First-principles data

formula & symmetry & method & result \\
\hline
monoclinic double perovskite NbO6SmSr2 & - & DFT-r2SCAN & elastic constant C44 73.9 GPa; elastic constant C55 64.0 GPa; elastic constant C66 82.2 GPa; elastic constant C15 -1.6 GPa; elastic constant C25 10.1 GPa; elastic constant C35 -11.7 GPa \\
C2H3CuN4S & No. 14 & r²SCAN+rVV10 & elastic constant C46 -1.9 GPa \\
lithium gadolinium telluride (LiGdTe2) & No. 166 & r²SCAN+rVV10 & elastic constant C11 73.2 GPa; elastic constant C12 21.1 GPa; elastic constant C13 19.9 GPa; elastic constant C33 56.8 GPa; elastic constant C44 17.3 GPa; elastic constant C14 0.9 GPa \\
Lu2Te4O11 & C2/c & DFT-r2SCAN & elastic constant C44 43.7 GPa; elastic constant C55 54.1 GPa; elastic constant C66 54.3 GPa; elastic constant C15 -18.6 GPa; elastic constant C25 -10.0 GPa; elastic constant C35 -25.9 GPa \\
holmium titanium silicide (HoTiSi) & No. 129 & DFT-r2SCAN & elastic constant C11 151 GPa; elastic constant C12 89.1 GPa; elastic constant C13 50.9 GPa; elastic constant C33 189 GPa; elastic constant C44 63.3 GPa; elastic constant C66 99.5 GPa \\
intermetallic Zr6NiZn2 & No. 189 & DFT-r2SCAN & elastic constant C11 172 GPa; elastic constant C12 80.0 GPa; elastic constant C13 66.8 GPa; elastic constant C33 166 GPa; elastic constant C44 39.0 GPa \\
iron oxide (Fe5O8) & No. 12 & r²SCAN+U & elastic constant C44 58.6 GPa; elastic constant C55 53.8 GPa; elastic constant C66 25.3 GPa; elastic constant C15 27.0 GPa; elastic constant C25 -13.8 GPa; elastic constant C35 -3.4 GPa \\
LaInO & P4/nmm & DFT-r2SCAN & elastic constant C11 94.1 GPa; elastic constant C12 36.2 GPa; elastic constant C13 41.0 GPa; elastic constant C33 91.5 GPa; elastic constant C44 4.5 GPa; elastic constant C66 39.4 GPa \\
indium chromium fluoride (InCrF6) & No. 12 & r²SCAN+U+rVV10 & elastic constant C44 12.1 GPa; elastic constant C55 114 GPa; elastic constant C66 10.7 GPa; elastic constant C15 -36.7 GPa; elastic constant C25 16.5 GPa; elastic constant C35 -0.6 GPa \\
iron cobalt phosphide (FeCoP6) & No. 12 & DFT-r2SCAN & elastic constant C44 116 GPa; elastic constant C55 117 GPa; elastic constant C66 112 GPa; elastic constant C15 -2.9 GPa; elastic constant C25 1.3 GPa; elastic constant C35 1.2 GPa \\
CoC8O4F4·4H2O & P-1 & r²SCAN+U+rVV10 & elastic constant C24 0.9 GPa; elastic constant C25 -3.6 GPa; elastic constant C26 -1.6 GPa; elastic constant C34 -3.3 GPa; elastic constant C35 -32.6 GPa; elastic constant C36 12.7 GPa \\
strontium silver scandium selenide (SrAgScSe3) & No. 12 & DFT-r2SCAN & elastic constant C44 28.3 GPa; elastic constant C55 22.1 GPa; elastic constant C66 23.7 GPa; elastic constant C15 0.7 GPa; elastic constant C25 0.2 GPa; elastic constant C35 2.0 GPa \\
Ti4Fe2As3 & Amm2 & DFT-r2SCAN & elastic constant C44 85.3 GPa; elastic constant C55 104 GPa; elastic constant C66 103 GPa \\
intermetallic Sc2IrPtAl4 & No. 38 & DFT-r2SCAN & elastic constant C44 47.6 GPa; elastic constant C55 66.7 GPa; elastic constant C66 96.8 GPa \\
intermetallic Hf2Mn3Al & No. 194 & DFT-r2SCAN & elastic constant C11 223 GPa; elastic constant C12 29.7 GPa; elastic constant C13 33.7 GPa; elastic constant C33 234 GPa; elastic constant C44 78.1 GPa \\
Ba5Sr2Mg & Pmc21 & DFT-r2SCAN & elastic constant C11 18.2 GPa; elastic constant C12 7.3 GPa; elastic constant C13 4.8 GPa; elastic constant C22 13.4 GPa; elastic constant C23 7.9 GPa; elastic constant C33 15.4 GPa \\
intermetallic Ba2RhAg2 & No. 12 & DFT-r2SCAN & elastic constant C46 2.2 GPa \\
intermetallic TaNbRhPt & No. 47 & DFT-r2SCAN & elastic constant C44 140 GPa; elastic constant C55 138 GPa; elastic constant C66 158 GPa \\
intermetallic NiZn2 & No. 63 & DFT-r2SCAN & elastic constant C44 64.9 GPa; elastic constant C55 105 GPa; elastic constant C66 97.5 GPa \\
Ba2Zn3F10 & C2/m & DFT-r2SCAN & elastic constant C11 139 GPa; elastic constant C12 57.5 GPa; elastic constant C13 55.9 GPa; elastic constant C22 118 GPa; elastic constant C23 61.0 GPa; elastic constant C33 93.7 GPa \\
La7Bi & Fm-3m & DFT-r2SCAN & elastic constant C11 51.3 GPa; elastic constant C12 22.3 GPa; elastic constant C44 24.2 GPa \\
COTi3 & No. 15 & DFT-r2SCAN & elastic constant C44 90.7 GPa; elastic constant C55 115 GPa; elastic constant C66 92.9 GPa; elastic constant C15 4.1 GPa; elastic constant C25 -11.7 GPa; elastic constant C35 -8.9 GPa \\
C26H38CuN4O8 & P1 & r²SCAN+rVV10 & elastic constant C24 0.1 GPa; elastic constant C25 -0.3 GPa; elastic constant C26 -0.6 GPa; elastic constant C34 0.1 GPa; elastic constant C35 2.8 GPa; elastic constant C36 -0.7 GPa \\
CoAs2O6 & P-31m & r²SCAN+U & elastic constant C11 389 GPa; elastic constant C12 168 GPa; elastic constant C13 75.1 GPa; elastic constant C33 213 GPa; elastic constant C44 60.3 GPa; elastic constant C15 -2.8 GPa \\